Simulation summary

ordered Sn0.625Si0.375 (Amm2) was studied in MACE-MPA-0 (machine-learned potential), where its volume equals 29.2 Å³ per atom.
ZnY2Ge3 (P-6m2) was studied in PET-OMAD-S (machine-learned potential), where its bulk modulus equals 79 GPa.
Within HSE, Cd2OSe (Fdd2) is found to have a calculated smallest direct gap of 0.834 eV.
Within GGA-PBEsol, In3Al4P4As3 (R3m) (at 1 GPa) is found to have a volume of 23.2 Å³ per atom.
AlIn3O4Cl4 (Fmm2) was studied in rVV10, where its bulk modulus equals 39 GPa.
Sc2S3 (C2/m) was studied in PET-OMAD-S (machine-learned potential), where its formation energy equals -1.99 eV per atom. When Sc2S3 (Fddd) is measured, the formation enthalpy is -1171.5 kJ/mol, or -2.4284 eV/atom (298 K).
AgK2Cs3Sb2 (R-3m) was studied in GGA-PBEsol, where its formation energy equals -0.42 eV per atom.
Heusler AlCo2Nb was studied in r²SCAN, where its volume equals 13.1 Å³ per atom.